First-principles data

crystal; space group; case; method; remark; result
clean Si(001)-2×1, strained by +1.5% in its plane; -; reaction Ga (adatom) + Si (top layer) → Ga (top layer) + Si (adatom) (an adatom's exchange into the top layer), 2.44 nm² cell; RPBE//r²SCAN+rVV10; "not checked against measurements; a bare dimer is flat rather than buckled in some state; on this stretched face a flat dimer may be lower"; "reaction energy 0.55 eV; reaction energy to the product at the most stable site found 0.23 eV"
amorphous HfO2 film surface with an areal OH density of 6.7/nm²; -; "reaction O-H* + MoCl5 → O-MoCl4* + HCl at a full inhibitor layer of butylphosphonic acid (bound by BuPO3H2 + OH* → PC4H10O3* + H2O; 3.3 per nm²), surface cell area 1.19 nm²"; r²SCAN+rVV10; "not checked against measurements; one patch of a glass that a learned potential made"; energy change of reaction from isolated reactants to adsorbed products -0.42 eV
β-Si3N4; -; Cd-for-Si substitution, net magnetization 1 μB (q = -1), 0 μB (q = -2); HSE06; such values missed their lab check; "emission linewidth at 0 K for electron capture by the -1 charge state 0.60 eV; free-to-bound emission linewidth at 0 K (hole capture in charge state -2) 0.51 eV"
zinc-blende SiGe; F-43m; interstitial Ge, an ordered alloy, in its lowest form at each charge; HSE06; not checked against measurements; triply degenerate eigenvalue of the elastic dipole tensor (q = +2, EF = Ev, > 0 for dilatation of the crystal) 10.7 eV
second transition state in the aqueous cleavage of the Si-N bond of Si(OH)3-N(SiH3)2 (a cluster model of silicon nitride) by two HF; -; "3 further explicit waters, etchant at 1 mol/L, its parts already together, associative path; at this point: H transfer"; ωB97M-V/SMD//B3LYP-D4; -; "Wiberg bond index (WBI) for the Si-N bond to the departing group 0.72; IAO charge on the central Si atom 1.88 e; IAO-derived partial atomic charge on the N being displaced -1.34 e"
neutral Si atom interacting with a neutral Sr atom in vacuum; -; lab energies for Sr on stationary Si, classical scattering off the repulsive wall of the lowest electronic state found; scalar-relativistic r²SCAN; not checked against measurements; "nuclear stopping cross-section εn at an incident energy of 412 eV 603 eV Å²; nuclear stopping cross-section εn at an incident energy of 1236 eV 1020 eV Å²; nuclear stopping cross-section εn at an incident energy of 4120 eV 1620 eV Å²; nuclear stopping cross-section εn at an incident energy of 12359 eV 2260 eV Å²"
the gas-phase dissociative electron attachment e⁻ + ZrHCl3 → ZrHCl2⁻ + Cl; -; -; B2GP-PLYP-D3(BJ)//ωB97X-D3(BJ); "not checked against measurements; a ground state's spin is unsure"; 0 K thermochemical limit for the reaction 3.90 eV
surface reaction Al(CH3)(ads) + H(ads) → Al(ads) + CH4(ads) on Mo(110); -; -; harmonic transition-state theory on RPBE//rev-vdW-DF2; only an estimate, as no saddle converged; "log10 of the forward rate constant in s⁻¹ at 200 °C, per site at unit coverages -7.3; log10 of the forward rate constant in s⁻¹ at 300 °C, per site at unit coverages -4.1; log10 of the forward rate constant in s⁻¹ at 400 °C, per site at unit coverages -1.9; log10 of the site-normalized backward rate constant in s⁻¹ at unit coverages, 300 °C 0.7"
conversion of Al(iPr2AMD)Cl2* to AlCl2* and iPr2AMD* on CoAl(110) with both Al and Co in the terminating layer; -; iPr-amd: N,N'-diisopropylacetamidinate; harmonic transition-state theory on rev-vdW-DF2; "this method missed its lab check on barriers; the program warned about an electronic state"; "log10 of the forward rate coefficient in s⁻¹ at 200 °C 11.8; log10 of the forward rate coefficient in s⁻¹ at 300 °C 12.0; log10 of the forward rate coefficient in s⁻¹ at 400 °C 12.1"
Cl2-induced oxidation in water of the In–P linkage in an In(OH)2(H2O)–PH2 cluster representing InP; -; extra explicit H2O: 3, etchant: 1 mol/L, reaction type: multistep oxidation; B3LYP-D4/C-PCM; "this method missed its lab check; rough, as its top isn't a saddle; the metal has fewer neighbors than in many solids, so may react far more easily than its film; the metal may hold too few waters; ωB97M-V's barriers on metals are below measured ones"; increase in Gibbs energy at 25 °C across the pair of points setting the barrier in ωB97M-V -2.9 kJ/mol
Cu; Fm-3m; B-Cl pair (interstitial B and Cl on Cu's site), 108-site supercell, 1.95 Å apart, sharing no host neighbours, B beside 5 Cu; r2SCAN; -; "relaxation volume difference ΔΩ_rel (pair minus sum of isolated defects) -1.7 Å3; largest displacement among the host lattice atoms 0.19 Å; q_Bader(B) 0.08 e; shortest B-Cu interatomic distance 1.99 Å; q_Bader(Cl) -0.72 e; shortest Cl-Cu interatomic distance 2.29 Å"
bixbyite In2O3; Ia-3; As-for-In substitution, S6 site of the In sublattice, net charge +2, 1x10^20 defects per cm^3, ignoring scattering by free electrons and holes; r²SCAN + T-matrix and Boltzmann transport; "this method missed its lab check on dopants that give free carriers; the defect's scattering is probably a little low"; "avg. phonon-defect scattering rate (ΔIFC only, f = 0.5 THz) 0.010 ns⁻¹; avg. phonon-defect scattering rate (ΔIFC only, f = 1 THz) 0.16 ns⁻¹; avg. phonon-defect scattering rate (ΔIFC only, f = 1.5 THz) 0.87 ns⁻¹; avg. phonon-defect scattering rate (ΔIFC only, f = 2 THz) 3.2 ns⁻¹; avg. phonon-defect scattering rate (ΔIFC only, f = 3 THz) 33 ns⁻¹; avg. phonon-defect scattering rate (ΔIFC only, f = 4 THz) 74 ns⁻¹"
gaseous ScI2⁺; -; singlet, cation of: scandium diiodide; ωB97X-D3(BJ); -; energy of zero-point vibrations 0.047 eV
gaseous SeH(SiH3); -; name: hydrido(silyl)selenium; PBE0-D3(BJ)//ωB97X-D3(BJ); not checked against measurements; "vertical IE 9.32 eV; IP_ad 9.10 eV"
amorphous InZnO_x (In/Zn = 1/5); -; "In atom (bonded to 5 O; 2.80 Å from the defect) at interstitial H (charge -1; as a hydroxyl; nearest metals Zn at 2.3 Å, Zn at 2.4 Å, Zn at 2.4 Å, Zn at 2.5 Å and In at 2.8 Å)"; r2SCAN; "such values missed their lab check, which had only other elements; a learned potential made the glass; it may ionize in a larger cell; metals trap two of the electrons, and in HSE06 such forms are almost never as stable as charge +1"; "quadrupole coupling constant C_Q of ¹¹⁵In 108 MHz; EFG asymmetry parameter η 0.28"
dimerized Ge(100)-(2×1) surface saturated with one H atom per dimer atom; -; reaction Ge-H* + PH3 → Ge-PH2* + H2, surface cell area 1.28 nm²; r²SCAN+rVV10; -; "H-H separation at the saddle point (bond formed in the reaction) 0.99 Å; dTS(P–Ge) of the bond formed in the reaction 2.74 Å; Ge–H separation at the saddle point for the bond that breaks 1.87 Å; P–H separation at the saddle point for the bond that breaks 1.67 Å; lower bound on the magnitude of the imaginary vibrational frequency at the transition state 1174 cm⁻¹"
gaseous GaBr2(NHMe2); -; name: dibromo(dimethylamine)gallium; ωB97M-V//ωB97X-D3(BJ); not checked against measurements; IP_ad 6.28 eV
interstitial O in amorphous In-Ga-Zn oxide (In:Ga:Zn = 10:1:1); -; charge -2, as an oxide ion, with O bonded to In at 2.06 Å, In at 2.06 Å, In at 2.16 Å; r2SCAN; a learned potential made the glass; "harmonic wavenumber of the highest localised defect vibration (host immobilised) 595 cm⁻¹; Bader effective charge of that O -1.29 e"
amorphous InGaZnO4 (a-InGaZnO4); -; "In atom (neighbours O at 2.12, 2.17, 2.17, 2.22, 2.26 and 2.27 Å; nearest metal Ga at 2.97 Å), pristine, quenched model 8"; LAK ΔSCF on r²SCAN geometries; "not checked against measurements; a learned potential made the glass"; XPS chemical shift ΔEb of the In 3d level relative to its mean in the defect-free film 0.31 eV
reaction cyclo[CH(SiH3)CHCHCHCH]* → cyclo[CH(SiH2)CHCHCHCH]* + H* on Si-terminated TiSi(210) (axes b < c < a); -; -; r²SCAN+rVV10//rev-vdW-DF2; not checked against measurements; surface reaction energy ΔE, each adsorbate in its own cell -0.05 eV
elementary step CH3F* → CH3* + F* on the Ni-terminated (100) surface of δ-Ni2Si (axes b < a < c); -; -; harmonic transition-state theory on r²SCAN+rVV10//rev-vdW-DF2; the same calculation in rev-vdW-DF2 missed its lab check on barriers; "log10 of the forward rate coefficient in s⁻¹ at 200 °C 0.5; log10 of the forward rate coefficient in s⁻¹ at 300 °C 2.5; log10 of the forward rate coefficient in s⁻¹ at 400 °C 3.9; log10 of the site-normalized backward rate constant in s⁻¹ at unit coverages, 300 °C -9.2; log10 of the reaction probability per incident gas molecule at 300 °C -8.2"
cubic NiP2; Pa-3; r2SCAN structure; PBEsol; it has a gap, or nearly one, in some functional, so may be no metal; "ballistic conductance per unit area across the (001) plane 0.0862 ×10¹⁵ S/m²; ballistic conductance per unit area across the (110) plane 0.0855 ×10¹⁵ S/m²; ballistic conductance per unit area across the (111) plane 0.0853 ×10¹⁵ S/m²"
V_O near the a-SiO2/a-InGaZnO4 interface, model 2; -; site in the amorphous SiO2 film, 0.4 Å off interface 1, bonds to 2 indium and 1 silicon; HISS; "one site in one model; includes a wider rearrangement of the stack; the same calculation in HSE06 missed its lab check"; effective Hubbard correlation energy U of the defect at charge +1 -0.29 eV
aqueous cleavage of the In-O bond of In(OH)2(H2O)-OGa(OH)2(H2O) (a cluster model of an oxide of In, Ga, Zn or Sn, such as IGZO or ITO) by HCl; -; microsolvated by 3 additional H2O, c(preassociated etchant) = 1 mol/L, entering ligand first adds to the metal center; ωB97M-V/SMD//B3LYP-D4; "this method missed its lab check; includes the metal's uptake of water; the metal may hold too few waters; forms with a further bridge, which can be much lower, were left out"; "relative electronic energy of the pre-reactive complex (separated reactants set to zero) -163.6 kJ/mol; ΔE‡_el (separated reactants → TS1, In-Cl bond formation) -131.4 kJ/mol; ΔEel of the intermediate vs. separated reactants (scissile bond intact, new non-aqua ligand on the metal) -182.2 kJ/mol; electronic energy of TS2 (In-O bond cleavage) relative to the separated reactants -144.2 kJ/mol; E_elec(PC) rel. to isolated reactants -148.8 kJ/mol"